First-principles data

Within DFT-PBEsol, Rb2ThPbSeS3 (space group No. 6) is found to have an εs of 17.1.
Within DFT (r2SCAN), BaCaAg2Te2F2 (space group No. 99) (under 1 GPa pressure) is found to have an εs of 14.8.